DFT results

chalcopyrite copper aluminum diselenide was studied in HSE06, where its calculated minimum direct band gap equals 2.28 eV, its crystal density equals 4.70 g/cm3 and its decomposition energy (negative if stable) equals -96 meV atom⁻¹. In the lab, it shows a band gap of 2.7 eV and a density of 4.7 g/cm³ (chalcopyrite).
Within HSE06, PbThO3 in Pm-3m is found to have a calculated minimum direct band gap of 1.97 eV.
Within r²SCAN+D4, P3N3Br10 in Cm is found to have a calculated minimum direct band gap of 2.47 eV.
Rb2NiMnCl6 in P4/mmm was studied in r²SCAN+U, where its calculated minimum direct band gap equals 2.97 eV.
Within HSE06, Ru3Ga2Ge3 in P-4n2 is found to have a calculated minimum direct band gap of 0.91 eV.
calcium chloride in Fm-3m was studied in HSE06, where its calculated minimum direct band gap equals 6.27 eV. As measured, CaCl2 (Pnnm) has a band gap of 10.5 eV (single crystal, XPS and quantum yield).
SnGe8Si in I-4 was studied in HSE06, where its calculated minimum direct band gap equals 0.86 eV.
Within r2SCAN, LiCo2Mn3O8 in C2/m is found to have a calculated minimum direct band gap of 0.41 eV.
MnFeP2O7 in Pc was studied in r²SCAN+U, where its calculated minimum direct band gap equals 3.32 eV.
(SOCl2)2(Cl2) in P-1 was studied in r²SCAN+D4, where its calculated minimum direct band gap equals 3.27 eV.
RbMgIBr2 in P4/mbm was studied in HSE06, where its calculated minimum direct band gap equals 3.89 eV.
Within r²SCAN+rVV10, KVMoO6 in Cm is found to have a calculated minimum direct band gap of 3.16 eV.
Na2MgGeO4 in Pc was studied in r²SCANh, where its calculated minimum direct band gap equals 5.06 eV, its crystal density equals 3.24 g/cm3 and its decomposition energy (negative if stable) equals -5 meV atom⁻¹.
Within HSE06, AcICl3 in P21 is found to have a calculated minimum direct band gap of 2.68 eV.
Within HSE06, high-temperature Li3InBr6 is found to have a calculated minimum direct band gap of 3.51 eV.
lutetium oxyiodide in P4/nmm was studied in HSE06, where its calculated minimum direct band gap equals 4.72 eV and its crystal density equals 7.06 g/cm3.